DFT results

rock-salt LiCl, +1.6% biaxial strain in the (110) plane by PBEsol → electron effective mass m* 0.46 m₀
TaSiCSn in Pmm2, no. 25, -0.8% biaxial strain in the (001) plane by PBEsol → near-Fermi-level density of states (DOS, window half-width ≈ 0.2 eV) 0.512 states/eV per atom, mean magnitude of the group velocity on the Fermi surface 4.006 10⁵ m/s, mean in-plane stress σ∥ (positive = tensile) -1.900 GPa
Zn2SO4 in P2/c, no. 13, +0.75% biaxial strain in the (001) plane by PBE0@PBE → computed lowest direct bandgap 4.935 eV
L10 NiFe in P4/mmm, no. 123, +3% biaxial strain in the (110) plane by PBE → near-Fermi-level density of states (DOS, window half-width ≈ 0.2 eV) 0.641 states/eV per atom, mean magnitude of the group velocity on the Fermi surface 4.521 10⁵ m/s, spin polarization around the Fermi energy -30.73 %, maximum spin magnetic moment on a single atom 2.583 Bohr magnetons; vs lab value: unstrained Fe0.5Ni0.5 (alloy, Fm-3m): ordered moment 2.6 μB (for Fe, neutron diffraction and magnetometry)